Calculated properties

With r2SCAN molecular dynamics, we obtain for the recoil ejection of F from the surface of pristine Mo(110) after an uptake of 4.8 F atoms nm⁻² (topmost F, bonded to 3 Mo atoms of the slab, initial velocity along the outward normal, 0.84 nm² supercell, T = 0 K) (remark: not checked against measurements) an outward E_kin of F after escape (estimate for 7.73 eV recoil) of 2.33 eV.